First-principles data

triclinic La2SiO4(CO3) in P-1 by r2SCAN => heat of formation -3.09 eV/atom
sodalite-type Cd4Al6O12Te by r2SCAN => one-dimensional √⟨u²⟩ for O at 0 K 5.8 pm, one-dimensional √⟨u²⟩ for O at 300 K 9.5 pm, one-dimensional √⟨u²⟩ for Al at 0 K 4.4 pm, one-dimensional √⟨u²⟩ for Al at 300 K 7.4 pm, one-dimensional √⟨u²⟩ for Cd at 0 K 4.0 pm, one-dimensional √⟨u²⟩ for Cd at 300 K 9.6 pm
SrCaTeSe in R3m by r2SCAN and r2SCAN+rVV10 => largest component of the Pockels tensor 0.41 pm/V, largest EO figure of merit n³r 4.98 pm/V, maximum electro-optic figure of merit n³r/ε (ε along the field) 0.46 pm/V
monoclinic Ba5SrTe6 in C2/m, at 600 K by r2SCAN+rVV10 => lattice heat conductivity 2.8 W/(m·K), kL (no isotope scattering) 2.8 W/(m·K), phonon thermal conductivity for a grain size of 100 nm 2.2 W/(m·K), phononic thermal diffusivity 2.8 mm²/s, isochoric heat capacity Cv 0.98 MJ/(m³ K), heat-capacity-weighted anharmonic linewidth-to-frequency ratio in percent 2.5
cubic HfAuIn in F-43m by r2SCAN + SOC (remark: The undoped crystal's own electrons and holes change the coefficient by 10 μV/K or more up to 10¹⁹ per cm³ at 600 K and up to 10²⁰ at 900 K, and the second set's often at heavier doping and lower temperature too. Those values, of which some even have their sign reversed, hang on the gap, and on giving electrons and holes the same relaxation time. HSE06 gives these bands a gap of 0.51 eV) => intrinsic carrier concentration at 300 K 1.5e+16 cm⁻³, intrinsic carrier concentration at 600 K 2.4e+18 cm⁻³, intrinsic carrier concentration at 900 K 1.7e+19 cm⁻³
orthorhombic CoMoSeO6 in P2_12_12 by r2SCAN+U+rVV10 and HSE06 (remark: has imaginary modes) => electronic dielectric constant 4.40, refractive index n 2.10, Δn 0.267, reflectance R (hν < Eg) 0.126, electronic polarisability 13.9 Å³ per formula unit, highest polar LO phonon frequency 1008 cm^-1
monoclinic Hg2ZnSe3 in Cc by r2SCAN + SOC (remark: The undoped crystal's own electrons and holes change the coefficient by 10 μV/K or more up to 10¹⁹ per cm³ at 300 K, up to 10²⁰ at 600 K and up to 10²⁰ at 900 K, and the second set's often at heavier doping and lower temperature too. Those values, of which some even have their sign reversed, hang on the gap, and on giving electrons and holes the same relaxation time. r2SCAN usually makes a gap too narrow. HSE06 gives these bands a gap of 0.47 eV) => undoped electrical conductivity over relaxation time along the best-conducting direction at 300 K 0.42 ×10¹⁸ per Ω m s, undoped electrical conductivity over relaxation time along the best-conducting direction at 600 K 1.1 ×10¹⁸ per Ω m s, undoped electrical conductivity over relaxation time along the best-conducting direction at 900 K 2.2 ×10¹⁸ per Ω m s, undoped conductivity-to-relaxation-time ratio in the second most conductive principal direction at 300 K 0.37 ×10¹⁸ per Ω m s, undoped conductivity-to-relaxation-time ratio in the second most conductive principal direction at 600 K 1.0 ×10¹⁸ per Ω m s, undoped conductivity-to-relaxation-time ratio in the second most conductive principal direction at 900 K 2.1 ×10¹⁸ per Ω m s
monoclinic SrCrF6 in C2/m by HSE06 => electronic dielectric constant 2.54, refractive index n 1.60, Δn 0.062, reflectance R (hν < Eg) 0.053, electronic polarisability 8.12 Å³ per formula unit
rhombohedral Ag3VSe3S in R3m by r2SCAN (remark: signs depend on the cell's orientation) => second-harmonic generation coefficient d33 -11.1 pm/V, second-harmonic generation coefficient d31 -6.55 pm/V, second-harmonic generation coefficient d22 -0.88 pm/V
triclinic CsS3 in P-1, CB electrons by HSE06 + SOC => S (900 K, doping 1e+18 cm⁻³) -705 μV K⁻¹, S (900 K, doping 1e+19 cm⁻³) -507 μV K⁻¹, S (900 K, doping 1e+20 cm⁻³) -310 μV K⁻¹, S (900 K, doping 1e+21 cm⁻³) -132 μV K⁻¹
thortveitite-type Zn2V2O7, holes by r2SCAN + SOC => (S²σ/τ)_max at T = 300 K 18 ×10¹⁰ W/(m K² s), (S²σ/τ)_max at T = 600 K 37 ×10¹⁰ W/(m K² s), (S²σ/τ)_max at T = 900 K 43 ×10¹⁰ W/(m K² s)
rhombohedral InS in R3m by r2SCAN and r2SCAN+rVV10 (remark: signs depend on the cell's orientation) => ionic contribution to the Pockels coefficient r22 -0.12 pm/V, ionic contribution to the Pockels coefficient r33 -0.11 pm/V, ionic contribution to the Pockels coefficient r51 0.17 pm/V, ionic contribution to the Pockels coefficient r13 0.04 pm/V
tetragonal Cu3AsS4 in I-42m by r2SCAN => average linear thermal expansion coefficient at 100 K 5.8 ppm/K, average linear thermal expansion coefficient at 200 K 10.9 ppm/K, average linear thermal expansion coefficient at 300 K 12.6 ppm/K, average linear thermal expansion coefficient at 400 K 13.3 ppm/K, average linear thermal expansion coefficient at 500 K 13.7 ppm/K, average linear thermal expansion coefficient at 700 K 14.2 ppm/K [expt.: Cu3AsS4 (enargite, Pmn21): linear thermal expansion coefficient 3.2 10⁻⁶/K]
hexagonal SrGa12O19 in P6_3/mmc by r2SCAN => wavenumber shift per unit pressure of the highest-lying mode 5.9 cm-1/GPa, mode Grüneisen parameter γ of the highest optical phonon 1.50, γ_min for phonon modes with ω ≥ 50 cm-1 -0.4, incompressibility 196 GPa
CuAlSiSe4 in I-4, at 600 K by r2SCAN => a-axis lattice thermal conductivity 2.6 W/(m·K), κ_lat (b axis) 2.6 W/(m·K), LTC along the c-axis 3.4 W/(m·K)
rhombohedral ordered Cd0.8Zn0.2S in R3m by r2SCAN (remark: signs depend on the cell's orientation) => electronic contribution to the Pockels coefficient r33 -2.61 pm/V, electronic contribution to the Pockels coefficient r22 1.54 pm/V, electronic contribution to the Pockels coefficient r51 1.02 pm/V, electronic contribution to the Pockels coefficient r13 1.04 pm/V